crystal; space group; system; theory; result
ZnAl2(10-10) surface; P-3m1; 14.5 Å film; PBEsol; E_surf 0.99 J m-2
HfNi2GaAs; I4mm; -; PBEsol; D(E) averaged from about 0.2 eV below to about 0.2 eV above E_F 0.600 states/eV per atom